crystal; space group; case; method; remark; result
Ta2W3S8Se2; P1; V substituting for Ta (site 2 of 2), 1 in 4; rev-vdW-DF2; -; N(E) within ~0.4 eV of EF 0.277 states/eV per atom
W3Mo2Si10; I4/mmm; Sb substituting for Si (site 2 of 5), 2.5% Sb; r2SCAN; -; N(E) within ~0.4 eV of EF 0.106 states/eV per atom
magnesium silicide (Mg3Si2); P4/mbm; -; PBEsol; -; N(E) within ~0.4 eV of EF 0.292 states/eV per atom
ordered BaIn0.5Ga3.5; P-4m2; -; r2SCAN+SOC; -; N(E) within ~0.4 eV of EF 0.262 states/eV per atom
tantalum ruthenium aluminum carbide (Ta8RuAlC6); P-6m2; -; HISS; -; "N(E) within ~0.4 eV of EF 0.279 states/eV per atom; Voigt–Reuss–Hill shear modulus 182.7 GPa; E_Hill 454.3 GPa; second-order elastic constant C11 564.6 GPa; second-order elastic constant C12 170.7 GPa; second-order elastic constant C13 168.2 GPa"
tantalum niobium vanadium nitride (Ta4NbVN6); P-6; neutral vanadium antisite on the Ta site (site 1 of 3), 36-atom supercell; HSE06; -; N(E) within ~0.4 eV of EF 0.111 states/eV per atom
intermetallic CoNi2AgAl4; P4/mmm; neutral Co vacancy (V_{Co}), 32-atom supercell; BEEF-vdW; -; "N(E) within ~0.4 eV of EF 0.433 states/eV per atom; maximum site-projected spin moment 0.001 Bohr magnetons"
Sc5In2Al; I4/mmm; -; LDA; -; N(E) within ~0.4 eV of EF 1.209 states/eV per atom
niobium platinum germanide (Nb6PtGe); Pm-3; neutral Ge vacancy (V_{Ge}), 32-atom supercell; PBEsol; -; N(E) within ~0.4 eV of EF 1.117 states/eV per atom
Sc4GeTe3; Cmmm; Br-for-Te substitution (Br_{Te}) (site 2 of 2), 1-in-12 replacement; HSE06; -; N(E) within ~0.4 eV of EF 0.400 states/eV per atom
LaRhPdGa2; I-4m2; Ge substituting for Ga, 1 in 10; HSE06; -; N(E) within ~0.4 eV of EF 0.457 states/eV per atom
Sc3C2Sb; P63/mmc; Hf-for-Sc substitution (Hf_{Sc}) (3-fold site), 1-in-18 replacement; r2SCAN; doubtful: the cells may differ in a second way, such as a distortion that only some of them made, so their differences needn't come from the stated change; N(E) within ~0.4 eV of EF 0.358 states/eV per atom
intermetallic Nb2Cr3Fe; R-3m; Sc-for-Nb substitution (Sc_{Nb}), 1-in-8 replacement; HSE06; -; "N(E) within ~0.4 eV of EF 0.390 states/eV per atom; spin polarization ratio near the Fermi energy 21.41 %; cell spin magnetic moment 16.28 Bohr magnetons; maximum site-projected spin moment 3.024 Bohr magnetons"
yttrium iron germanide (YFe2Ge2); I4/mmm; -; r2SCAN; -; "N(E) within ~0.4 eV of EF 0.649 states/eV per atom; spin polarization ratio near the Fermi energy -33.98 %; maximum site-projected spin moment 2.399 Bohr magnetons"
cubic dititanium carbide; -; S-for-C substitution (S_{C}), x_S = 25%; LDA (VWN); -; N(E) within ~0.4 eV of EF 0.852 states/eV per atom
calcium platinum copper silicide (Ca2Pt4CuSi3); P-4m2; neutral Ca antisite on the Si site (Ca_{Si}) (4-fold site), 30-atom supercell; PBEsol; -; N(E) within ~0.4 eV of EF 0.465 states/eV per atom
Y2Pt4Ge3Si; P-4m2; neutral Si-on-Pt antisite (site 2 of 3), 30-atom cell; r2SCAN; -; N(E) within ~0.4 eV of EF 0.352 states/eV per atom
intermetallic Pd3Au2Al; C2/m; -; HSE06; -; N(E) within ~0.4 eV of EF 0.220 states/eV per atom
titanium boride (Ti3B2); P4/mbm; neutral Ti vacancy (V_{Ti}) (12-fold site), 30-atom supercell; HSEsol; -; N(E) within ~0.4 eV of EF 0.624 states/eV per atom
scandium cobalt iron germanide (ScCoFeGe2); I-4m2; Zn-for-Fe substitution (Zn_{Fe}), 1-in-5 replacement; r2SCAN; -; N(E) within ~0.4 eV of EF 0.649 states/eV per atom
barium osmium iron oxide (BaOsFeO6); P312; neutral O vacancy (V_{O}), 27-atom supercell; r2SCAN; doubtful: the cells may be in different spin or electronic states, so their differences needn't come from the stated change; "N(E) within ~0.4 eV of EF 0.270 states/eV per atom; spin polarization ratio near the Fermi energy -25.08 %; cell spin magnetic moment 12 Bohr magnetons"
ordered Sr0.25Ca0.75Mg; P4/mmm; neutral Sr antisite on the Mg site (Sr_{Mg}), 32-atom supercell; OFR2; -; N(E) within ~0.4 eV of EF 0.855 states/eV per atom
molybdenum phosphide; P3m1; Au-for-Mo substitution (Au_{Mo}), 1-in-18 replacement; HSE06; -; N(E) within ~0.4 eV of EF 0.268 states/eV per atom
yttrium manganese germanide (YMnGe); Pnma; neutral Mn vacancy (V_{Mn}), 24-atom supercell; PBEsol; -; "N(E) within ~0.4 eV of EF 0.767 states/eV per atom; spin polarization ratio near the Fermi energy -6.06 %; cell spin magnetic moment 3.195 Bohr magnetons; maximum site-projected spin moment 3.131 Bohr magnetons"
intermetallic MgAu5Ag2; C2/m; neutral Ag antisite on the Mg site (Ag_{Mg}), 32-atom supercell; PBEsol; -; N(E) within ~0.4 eV of EF 0.287 states/eV per atom
Hf3C2Sn; P63/mmc; -; PBEsol; -; N(E) within ~0.4 eV of EF 0.243 states/eV per atom
CSiGe2; Pmn21; -; BEEF-vdW; -; "N(E) within ~0.4 eV of EF 0.052 states/eV per atom; E_mix (ref. CSi3 and CGe3, both Pmmn) 7.211 meV per atom"
SrPbCuO2F2; Cmcm; -; r2SCAN; -; "N(E) within ~0.4 eV of EF 0.155 states/eV per atom; E_mix (ref. Sr2CuO2F2 and Pb2CuO2F2, both I4/mmm) -6.200 meV per atom"
Al2AsP; P4/mmm; -; rSCAN; doubtful; N(E) within ~0.4 eV of EF 0.335 states/eV per atom
intermetallic VRh; P4/mmm; -; r2SCAN; -; N(E) within ~0.4 eV of EF 1.019 states/eV per atom
LaScNi10; Pmmm; neutral Ni vacancy (site 1 of 5), 24-atom cell; r2SCAN; -; "N(E) within ~0.4 eV of EF 0.926 states/eV per atom; spin polarization ratio near the Fermi energy -51.94 %; cell spin magnetic moment 7.203 Bohr magnetons; maximum site-projected spin moment 0.561 Bohr magnetons"
ordered Ta2CSe0.5S1.5; Pm; -; LDA; -; N(E) within ~0.4 eV of EF 0.252 states/eV per atom